- low-density a-InGaZnO₄ model with ρ = 5.53 g·cm⁻³, O atom (of a hydroxyl; neighbours In at 2.10 Å (which has 6 O), In at 2.23 Å (4 O); H at 0.974 Å; 0.97 Å from the defect) at interstitial H (charge -1; as a hydroxyl; nearest metals In at 2.6 Å, In at 2.7 Å, In at 2.9 Å, Ga at 3.1 Å and In at 3.3 Å): DFT-r2SCAN (remark: not checked against measurements; a learned potential made the glass; metals trap two of the electrons, and in HSE06 such forms are almost never as stable as charge +1; without the cell's charged background, about 0.2 eV higher per unit of positive charge; with the core hole its sign may differ) initial-state O 1s binding-energy shift (relative to its element's mean in the defect-free film) -0.14 eV, initial-state O 1s binding-energy shift (relative to the same atom without the defect) 0.11 eV
- NiSi₂ (Fm3̄m), Fe_Ni: RPBE (remark: not checked against measurements) relaxation volume -5.2 Å³, slope of the formation energy with tensile biaxial strain in the (001) plane 26 meV/%, slope of the formation energy with tensile strain under uniaxial stress along [100] 8 meV/%
- Ru atom occupying an Ni site in amorphous Ni₅₀Zr₅₀, average over sites: RPBE on r2SCAN geometries (remark: not checked against measurements; a learned potential made the glass; only 1 site gave a value; sites were chosen for an easy hop of the host's atom) binding energy to a neighbouring Ni vacancy (positive if they attract) -0.07 eV, barrier to hop into a neighbouring Ni vacancy 0.58 eV
- O⁺ fragment ion production via e⁻ + MoOFCl → MoFCl + O⁺ + 2e⁻ in the gas phase: r2SCAN-D4//ωB97X-D3(BJ) (remark: not checked against measurements) thermochemical threshold energy at 0 K 20.53 eV
- single copper adatom on Ru(0001) whose surface layer is a quarter In: DFT-PBEsol (remark: the same calculation in r2SCAN+rVV10 missed its lab check on metal adatoms; the added element's arrangement is assumed) adsorption energy from the free atom (negative if bound) -3.538 eV
- gaseous SiHMe(OEt)2, name: diethoxy(methyl)silane (DEMS): CCSD(T)//ωB97X-D3(BJ) (remark: not checked against measurements) vertical ionization energy 10.38 eV, adiabatic ionization energy 9.48 eV
- AlCl/Rh(111) adsorption system: detailed balance with unit sticking on rev-vdW-DF2 (remark: this method missed its lab check on binding energies) log10 of the desorption rate constant in s⁻¹ (200 °C) -19.0, log10 of the desorption rate constant in s⁻¹ (300 °C) -13.0, log10 of the desorption rate constant in s⁻¹ (400 °C) -8.8
- SiH₄* → SiH₃* + H* on Mo(110) already carrying 3.6 × 10¹⁴ Br adatoms/cm², A = 1.12 nm²: rev-vdW-DF2 (remark: this method missed its lab check on clean surfaces' barriers; the clean surface's value is doubtful) energy of the transition state less that on the clean surface, both relative to the gas 0.31 eV
- Ba3Al5 (P63/mmc), r2SCAN structure: LAK + Boltzmann transport with a constant mean free path (remark: the same calculation in r2SCAN missed its lab check; the mean Hall coefficient's sign depends on the scattering that is assumed) ordinary weak-field Hall coefficient at 295 K (negative if electron-like) (field along a) 5.94 ×10⁻¹⁰ m³/C, ordinary weak-field Hall coefficient at 295 K (negative if electron-like) (field along c) 1.32 ×10⁻¹⁰ m³/C, ordinary weak-field Hall coefficient at 295 K (negative if electron-like) (averaged over directions) 4.40 ×10⁻¹⁰ m³/C
- monoclinic HfO₂, Cr_Hf, charge 0, spin 1, about C1 symmetry, nucleus: O with 3 Hf at 2.06 to 2.12 Å, 2.76 Å from the atom with the most spin: r2SCAN on HSE06 geometries quadrupole coupling eQVzz/h of ¹⁷O 2.01 MHz, net spin on the atom (in its Voronoi cell) 0.011 electrons
- gaseous Al(CF3)Cl, name: chloro(trifluoromethyl)aluminium: ωB97X-D3(BJ) Al-C distance 2.052 Å, Al-Cl distance 2.094 Å, C-Al-Cl angle 113 degrees
- amorphous Al2O3 with 7.2 OH per nm², reaction OH* + PhSH → SPh* + H2O (PhSH = benzenethiol), 1.11 nm² cell: r2SCAN+rVV10 (remark: not checked against measurements; one patch of a glass that a learned potential made; the slab has a lower form) reaction energy (from the separated reactants to the adsorbed products) -0.49 eV, reaction energy (from the separated reactants to the separated products) 0.01 eV, reaction energy (from the separated reactants to the separated products, with the surface annealed) -0.12 eV, desorption energy of the gaseous product 0.50 eV
- Al-substituted polar orthorhombic Hf₀.₅Zr₀.₅O₂ with Al on 6.25% of cation sites, having compensating vacancies on 1.56% and uncompensated vacancies on 1.56% of its O sites, 0 GPa, one Hf₁₅Zr₁₅Al₂O₆₂ quasirandom supercell, spatially uniform +P to −P switching, cross-plane oxygen motion through Pbcm: DFT-PBEsol (remark: the same calculation in r2SCAN+rVV10 missed its lab check; real films switch at far lower fields) intrinsic coercive field from the path's steepest slope (forward) 17.0 MV/cm, intrinsic coercive field from the path's steepest slope (backward) 14.8 MV/cm
- perovskite CaTiO₃ with 2 Ca replaced by La and 2 Ti by Sc in a supercell of 8 formula units, space group P1, single quasi-random configuration, relaxed stress-free cell, referred to pseudocubic axes a ≤ b ≤ c: DFT-PBEsol (remark: the same calculation in PBEsol on the r2SCAN+rVV10 structure missed its lab check) optical permittivity along a 5.72, optical permittivity along b 5.67, optical permittivity along c 5.61
- one Br atom filling a single Si vacancy 2.1 Å beneath the Sc-terminated (010) facet of ScSi, axes c < a < b: rev-vdW-DF2 height of Br above the clean surface's top atoms -2.50 Å, displacement of Br from the lattice site 0.43 Å, distance from Br to the nearest Sc 2.53 Å, Bader charge of Br -0.96 e, largest displacement of a host atom 0.36 Å
- a regular Si-Si bond near the interface of SiO2 on Si(001) (model 2), 1.9 Å into the Si from interface 1, total charge 0, reaction: Si-Si + H2O → Si-OH + H-Si: DFT-HSE06 (remark: one path at one site in one model; not checked against measurements) forward barrier 1.80 eV, reverse barrier 2.24 eV, reaction energy (final less initial state) -0.45 eV
- polar orthorhombic (space group No. 29, Pca2_1) ZrO₂ containing Mo on 12.5% of cation sites and compensating cation-site vacancies on 6.25% of cation sites, unstressed, a single quasi-random Zr₂₆Mo₄O₆₄ supercell, uniform P reversal in which polar and spacer layers trade places: DFT (LDA) (remark: not checked against measurements) energy of the reversed state relative to the start, with the dopants left in place 5.0 meV per formula unit, spontaneous polarization (half the charge switched along c) 50.4 μC/cm²
- F⁻ attack on a Si(OSiH₃)(OH)₂-OSiH₃ cluster representing SiO₂ with Si–O bond rupture in aqueous medium, explicit solvation by 3 further H2O, 1 mol dm⁻³ etchant, by an associative mechanism: ωB97M-V/SMD//B3LYP-D4 (remark: this method missed its lab check) Gibbs energy barrier at 25 °C (largest rise from the reactants or any minimum reached first) 66.3 kJ/mol, log10 of the Eyring rate per bond in s⁻¹ (25 °C, 1 mol/L of etchant) 1.2, log10 of the second-order Eyring rate constant per bond in L mol⁻¹ s⁻¹ (25 °C, dilute limit) 1.2
- gaseous LaCl3(PH3), name: trichloro(phosphine)lanthanum: PBE0-D3(BJ)//ωB97X-D3(BJ) (remark: not checked against measurements) vertical ionization energy 10.21 eV, adiabatic ionization energy 9.05 eV, vertical electron affinity 0.57 eV, adiabatic electron affinity 1.06 eV, anion vertical detachment energy 1.40 eV
- La₄Pb₃ (I4̄3d), DFT-r2SCAN optimised crystal structure: PBEsol + Boltzmann transport with a constant relaxation time (remark: the same calculation in r2SCAN missed its lab check on Hall coefficients for a constant mean free path; its Fermi surface is small, so slight doping could change this greatly; it has a gap, or nearly one, in some functional, so may be no metal; the mean Hall coefficient's sign depends on the scattering that is assumed) ordinary weak-field Hall coefficient at 295 K (negative if electron-like) 201 ×10⁻¹⁰ m³/C
- HfSi (Pnma), complex of one Si atom on an Hf site and one Hf vacancy: r2SCAN + transition-state theory with r2SCAN vibrations (remark: this method missed its lab check on diffusion in compounds; a lower path may exist) log10 of the defect's own diffusion coefficient in cm²/s at 300 °C (along b) -27.1
- w-AlN:(Ca,O) with Ca substituting 4.17% of cations and O substituting 4.17% of anions, stress-free, one Al₄₆Ca₂N₄₆O₂ SQS, most favourable unconstrained ferroelectric reversal path identified in a cell of 48 f.u.: HSE06 on r2SCAN+rVV10 geometries (remark: not checked against measurements) switching barrier 79.8 meV per formula unit
- cubic BN, Ti_B: DD-RSH-CAM (remark: this method missed its lab check on levels) zero phonon line (hole capture at charge 0) 3.61 eV, relaxation energy (hole capture at charge 0) 0.53 eV, mean phonon energy (hole capture at charge 0) 132 meV, lower bound on the Huang Rhys factor (hole capture at charge 0) 4.0, classical barrier to nonradiative capture (hole capture at charge 0) 4.44 eV, emission peak if radiative (hole capture at charge 0) 3.08 eV
- Si (Fd-3m), in tension along [110], other stresses relaxed: DFT-r2SCAN (remark: this method missed its lab check) ideal tensile strength (first peak of the true stress) 21.1 GPa, ratio of the ideal strength to the Young's modulus 0.121